First-principles data

Within HSE06 + spin-orbit coupling, CB electrons in Cs3AlGe2O7 (C2/c) is found to have a Seebeck coefficient at 900 K (doping 1e+18 per cm³) of -522 μV/K, a Seebeck coefficient at 900 K (doping 1e+19 per cm³) of -326 μV/K and a Seebeck coefficient at 900 K (doping 1e+20 per cm³) of -146 μV/K.